Holes in Sr2ZnAsP [Cmc21, orthorhombic] was studied in r2SCAN + spin-orbit coupling, where its thermopower S with 1e+18 carriers/cm³ at 300 K equals 404 μV K⁻¹, its thermopower S with 1e+19 carriers/cm³ at 300 K equals 216 μV K⁻¹, its thermopower S with 1e+20 carriers/cm³ at 300 K equals 86 μV K⁻¹ and its thermopower S with 1e+21 carriers/cm³ at 300 K equals 41 μV K⁻¹.

Holes in Cu2HgSnTe3Se [Cm, monoclinic] was studied in r2SCAN + spin-orbit coupling (remark: The undoped crystal's own electrons and holes change the coefficient by 10 μV/K or more up to 10²⁰ per cm³ at 300 K, up to 10²⁰ at 600 K and up to 10²⁰ at 900 K, and the second set's often at heavier doping and lower temperature too. Those values, of which some even have their sign reversed, hang on the overlap, and on giving electrons and holes the same relaxation time. r2SCAN can close a real gap. HSE06 gives these bands a gap of 0.15 eV), where its thermopower S with 1e+18 carriers/cm³ at 300 K equals 8 μV K⁻¹, its thermopower S with 1e+19 carriers/cm³ at 300 K equals 12 μV K⁻¹, its thermopower S with 1e+20 carriers/cm³ at 300 K equals 38 μV K⁻¹ and its thermopower S with 1e+21 carriers/cm³ at 300 K equals 40 μV K⁻¹.

Within r2SCAN + spin-orbit coupling, conduction electrons in Ba4Ti3O10 [Fmm2, orthorhombic] is found to have a thermopower S with 1e+18 carriers/cm³ at 300 K of -600 μV K⁻¹, a thermopower S with 1e+19 carriers/cm³ at 300 K of -402 μV K⁻¹, a thermopower S with 1e+20 carriers/cm³ at 300 K of -203 μV K⁻¹ and a thermopower S with 1e+21 carriers/cm³ at 300 K of -41 μV K⁻¹.

Within HSE06 + spin-orbit coupling, conduction electrons in SnWO4 [P21/c, monoclinic] is found to have a thermopower S with 1e+18 carriers/cm³ at 300 K of -667 μV K⁻¹, a thermopower S with 1e+19 carriers/cm³ at 300 K of -468 μV K⁻¹, a thermopower S with 1e+20 carriers/cm³ at 300 K of -272 μV K⁻¹ and a thermopower S with 1e+21 carriers/cm³ at 300 K of -85 μV K⁻¹.

Electrons in Ba2Ge [Pnma] was studied in r2SCAN + spin-orbit coupling (remark: The undoped crystal's own electrons and holes change the coefficient by 10 μV/K or more up to 10¹⁸ per cm³ at 300 K, up to 10¹⁹ at 600 K and up to 10²⁰ at 900 K, and the second set's often at heavier doping and lower temperature too. Those values hang on the gap, and on giving electrons and holes the same relaxation time. r2SCAN usually makes a gap too narrow. HSE06 gives these bands a gap of 0.33 eV), where its thermopower S with 1e+18 carriers/cm³ at 300 K equals -318 μV K⁻¹, its thermopower S with 1e+19 carriers/cm³ at 300 K equals -170 μV K⁻¹ and its thermopower S with 1e+20 carriers/cm³ at 300 K equals -59 μV K⁻¹.

Within r2SCAN + spin-orbit coupling, conduction electrons in cubic RbPbF3 is found to have a thermopower S with 1e+18 carriers/cm³ at 300 K of -382 μV K⁻¹, a thermopower S with 1e+19 carriers/cm³ at 300 K of -194 μV K⁻¹ and a thermopower S with 1e+20 carriers/cm³ at 300 K of -61 μV K⁻¹.

Within r2SCAN + spin-orbit coupling, holes in MgInAlS4 [I-4, tetragonal] is found to have a thermopower S with 1e+18 carriers/cm³ at 300 K of 732 μV K⁻¹, a thermopower S with 1e+19 carriers/cm³ at 300 K of 534 μV K⁻¹, a thermopower S with 1e+20 carriers/cm³ at 300 K of 338 μV K⁻¹ and a thermopower S with 1e+21 carriers/cm³ at 300 K of 156 μV K⁻¹.

Within HSE06 + spin-orbit coupling, holes in monoclinic K2TeCl6 is found to have a thermopower S with 1e+18 carriers/cm³ at 300 K of 660 μV K⁻¹, a thermopower S with 1e+19 carriers/cm³ at 300 K of 463 μV K⁻¹, a thermopower S with 1e+20 carriers/cm³ at 300 K of 270 μV K⁻¹ and a thermopower S with 1e+21 carriers/cm³ at 300 K of 111 μV K⁻¹.

Within HSE06 + spin-orbit coupling, holes in La3Ta2N5Se2 [I4/mmm, tetragonal] is found to have a thermopower S with 1e+18 carriers/cm³ at 300 K of 434 μV K⁻¹, a thermopower S with 1e+19 carriers/cm³ at 300 K of 246 μV K⁻¹, a thermopower S with 1e+20 carriers/cm³ at 300 K of 103 μV K⁻¹ and a thermopower S with 1e+21 carriers/cm³ at 300 K of 30 μV K⁻¹.

Within r2SCAN + spin-orbit coupling, conduction electrons in La3YO6 [Ia-3, cubic] is found to have a thermopower S with 1e+18 carriers/cm³ at 300 K of -440 μV K⁻¹, a thermopower S with 1e+19 carriers/cm³ at 300 K of -247 μV K⁻¹, a thermopower S with 1e+20 carriers/cm³ at 300 K of -87 μV K⁻¹ and a thermopower S with 1e+21 carriers/cm³ at 300 K of -25 μV K⁻¹.

Within HSE06, electrons in Er2O2Se [P-3m1] is found to have a thermopower S with 1e+18 carriers/cm³ at 300 K of -500 μV K⁻¹, a thermopower S with 1e+19 carriers/cm³ at 300 K of -306 μV K⁻¹, a thermopower S with 1e+20 carriers/cm³ at 300 K of -134 μV K⁻¹ and a thermopower S with 1e+21 carriers/cm³ at 300 K of -36 μV K⁻¹.

Holes in CdZnSe2 [Cm, monoclinic] was studied in HSE06 + spin-orbit coupling, where its thermopower S with 1e+18 carriers/cm³ at 300 K equals 459 μV K⁻¹, its thermopower S with 1e+19 carriers/cm³ at 300 K equals 273 μV K⁻¹, its thermopower S with 1e+20 carriers/cm³ at 300 K equals 130 μV K⁻¹ and its thermopower S with 1e+21 carriers/cm³ at 300 K equals 44 μV K⁻¹.

Conduction electrons in AsSe2 [C2/m, monoclinic] was studied in r2SCAN + spin-orbit coupling (remark: The undoped crystal's own electrons and holes change the coefficient by 10 μV/K or more up to 10¹⁹ per cm³ at 900 K, and the second set's often at heavier doping and lower temperature too. Those values hang on the gap, and on giving electrons and holes the same relaxation time. r2SCAN usually makes a gap too narrow. HSE06 gives these bands a gap of 1.08 eV), where its thermopower S with 1e+18 carriers/cm³ at 300 K equals -404 μV K⁻¹, its thermopower S with 1e+19 carriers/cm³ at 300 K equals -214 μV K⁻¹, its thermopower S with 1e+20 carriers/cm³ at 300 K equals -73 μV K⁻¹ and its thermopower S with 1e+21 carriers/cm³ at 300 K equals -38 μV K⁻¹.

Holes in BaYAuTe2Se [Cmcm, orthorhombic] was studied in r2SCAN + spin-orbit coupling (remark: The undoped crystal's own electrons and holes change the coefficient by 10 μV/K or more up to 10¹⁸ per cm³ at 900 K, and the second set's often at heavier doping and lower temperature too. Those values hang on the gap, and on giving electrons and holes the same relaxation time. r2SCAN usually makes a gap too narrow. HSE06 gives these bands a gap of 1.18 eV), where its thermopower S with 1e+18 carriers/cm³ at 300 K equals 369 μV K⁻¹, its thermopower S with 1e+19 carriers/cm³ at 300 K equals 185 μV K⁻¹, its thermopower S with 1e+20 carriers/cm³ at 300 K equals 66 μV K⁻¹ and its thermopower S with 1e+21 carriers/cm³ at 300 K equals 24 μV K⁻¹.

Within r2SCAN + spin-orbit coupling, holes in La2Be2O5 [C2/c] is found to have a thermopower S with 1e+18 carriers/cm³ at 300 K of 604 μV K⁻¹, a thermopower S with 1e+19 carriers/cm³ at 300 K of 408 μV K⁻¹, a thermopower S with 1e+20 carriers/cm³ at 300 K of 223 μV K⁻¹ and a thermopower S with 1e+21 carriers/cm³ at 300 K of 89 μV K⁻¹.

Within r2SCAN + spin-orbit coupling, conduction electrons in Au3GeP7 [P21/m, monoclinic] (remark: The undoped crystal's own electrons and holes change the coefficient by 10 μV/K or more up to 10²⁰ per cm³ at 300 K, up to 10²⁰ at 600 K and up to 10²¹ at 900 K, and the second set's often at heavier doping and lower temperature too. Those values, of which some even have their sign reversed, hang on the overlap, and on giving electrons and holes the same relaxation time. r2SCAN can close a real gap. HSE06 gives these bands no gap) is found to have a thermopower S with 1e+18 carriers/cm³ at 300 K of 10 μV K⁻¹, a thermopower S with 1e+19 carriers/cm³ at 300 K of 10 μV K⁻¹, a thermopower S with 1e+20 carriers/cm³ at 300 K of 1 μV K⁻¹ and a thermopower S with 1e+21 carriers/cm³ at 300 K of -21 μV K⁻¹.

Electrons in In2GeS4 [Pnma] was studied in r2SCAN + spin-orbit coupling (remark: The undoped crystal's own electrons and holes change the coefficient by 10 μV/K or more up to 10¹⁸ per cm³ at 900 K, and the second set's often at heavier doping and lower temperature too. Those values hang on the gap, and on giving electrons and holes the same relaxation time. r2SCAN usually makes a gap too narrow. HSE06 gives these bands a gap of 1.30 eV), where its thermopower S with 1e+18 carriers/cm³ at 300 K equals -338 μV K⁻¹, its thermopower S with 1e+19 carriers/cm³ at 300 K equals -157 μV K⁻¹ and its thermopower S with 1e+20 carriers/cm³ at 300 K equals -45 μV K⁻¹.

Holes in Sn5O2(PO4)2 [P-1, triclinic] was studied in HSE06 + spin-orbit coupling, where its thermopower S with 1e+18 carriers/cm³ at 300 K equals 602 μV K⁻¹, its thermopower S with 1e+19 carriers/cm³ at 300 K equals 405 μV K⁻¹, its thermopower S with 1e+20 carriers/cm³ at 300 K equals 217 μV K⁻¹ and its thermopower S with 1e+21 carriers/cm³ at 300 K equals 66 μV K⁻¹.

Conduction electrons in Ca2AlSbO6 [P21/c, monoclinic] was studied in HSE06 + spin-orbit coupling, where its thermopower S with 1e+18 carriers/cm³ at 300 K equals -400 μV K⁻¹, its thermopower S with 1e+19 carriers/cm³ at 300 K equals -210 μV K⁻¹ and its thermopower S with 1e+20 carriers/cm³ at 300 K equals -68 μV K⁻¹.

Holes in Li7Sn2 [Cmmm, orthorhombic] was studied in HSE06 + spin-orbit coupling, where its thermopower S with 1e+18 carriers/cm³ at 300 K equals -8 μV K⁻¹, its thermopower S with 1e+19 carriers/cm³ at 300 K equals -8 μV K⁻¹, its thermopower S with 1e+20 carriers/cm³ at 300 K equals -8 μV K⁻¹ and its thermopower S with 1e+21 carriers/cm³ at 300 K equals 0 μV K⁻¹.

Holes in BS2 [P21/c, monoclinic] was studied in r2SCAN + spin-orbit coupling, where its thermopower S with 1e+18 carriers/cm³ at 300 K equals 684 μV K⁻¹, its thermopower S with 1e+19 carriers/cm³ at 300 K equals 486 μV K⁻¹, its thermopower S with 1e+20 carriers/cm³ at 300 K equals 291 μV K⁻¹ and its thermopower S with 1e+21 carriers/cm³ at 300 K equals 111 μV K⁻¹.

Within r2SCAN + spin-orbit coupling, electrons in NbBO4 [I41/amd] is found to have a thermopower S with 1e+18 carriers/cm³ at 300 K of -753 μV K⁻¹, a thermopower S with 1e+19 carriers/cm³ at 300 K of -555 μV K⁻¹, a thermopower S with 1e+20 carriers/cm³ at 300 K of -357 μV K⁻¹ and a thermopower S with 1e+21 carriers/cm³ at 300 K of -166 μV K⁻¹.

Conduction electrons in Cu2CdGeTe3Se [Cm, monoclinic] was studied in HSE06 + spin-orbit coupling, where its thermopower S with 1e+18 carriers/cm³ at 300 K equals -322 μV K⁻¹, its thermopower S with 1e+19 carriers/cm³ at 300 K equals -148 μV K⁻¹ and its thermopower S with 1e+20 carriers/cm³ at 300 K equals -52 μV K⁻¹.

Holes in full-Heusler Fe2NbAl [Fm-3m, cubic] was studied in r2SCAN + spin-orbit coupling (remark: The undoped crystal's own electrons and holes change the coefficient by 10 μV/K or more up to 10¹⁸ per cm³ at 600 K and up to 10²⁰ at 900 K, and the second set's often at heavier doping and lower temperature too. Those values hang on the gap, and on giving electrons and holes the same relaxation time), where its thermopower S with 1e+18 carriers/cm³ at 300 K equals 492 μV K⁻¹, its thermopower S with 1e+19 carriers/cm³ at 300 K equals 302 μV K⁻¹, its thermopower S with 1e+20 carriers/cm³ at 300 K equals 158 μV K⁻¹ and its thermopower S with 1e+21 carriers/cm³ at 300 K equals 73 μV K⁻¹.